Compound & System & Functional & Remark & Result \\
\hline
reaction Rh(cod)(Cp)* → Rh(cyclo[CCH2CH2CHCHCH2CH2CH])(Cp)* + H* on Rh(211) precovered with 1.1 (Cp) per nm² & 1.78 nm² cell, cod: 1,5-cyclooctadiene & rev-vdW-DF2 & this method missed its lab check on clean surfaces' barriers & TS energy vs. gas-phase reactant -1.92 eV; ΔE_TS relative to the clean surface (gas-phase reference for both) 0.91 eV \\
reaction Mo(PhEt)2* → Mo(cyclo[C(CHCH3)CHCHCHCHCH])(PhEt)* + H* on Mo(110) precovered with 9.1 CO per nm² & 1.75 nm² cell, PhEt: ethylbenzene & optB88-vdW//rev-vdW-DF2 & the same calculation in rev-vdW-DF2 missed its lab check on clean surfaces' barriers; any barrier to entering the layer is left out & TS energy vs. gas-phase reactant -1.33 eV \\
reaction Ru(chd)(CO)3* → Ru(CO)3* + chd* on Ru(10-15) precovered with 5.9 O per nm² & 1.69 nm² cell, chd: 1,3-cyclohexadiene & rev-vdW-DF2 & this method missed its lab check on clean surfaces' barriers; the barrier may be far too high, as the path may not begin at the reactant's lowest pose; the layer rearranges into a higher form than its reference, and a lower one may exist; the search may have missed a lower arrangement of the layer; DFT didn't follow the whole path & TS energy vs. gas-phase reactant -1.03 eV \\
reaction Ir(MeCp)(cod)* → Ir(cod)* + (MeCp)* on Ir(211) precovered with 1.1 (MeCp) per nm² & 1.82 nm² cell, cod: 1,5-cyclooctadiene & rev-vdW-DF2 & this method missed its lab check on clean surfaces' barriers & TS energy vs. gas-phase reactant -3.55 eV \\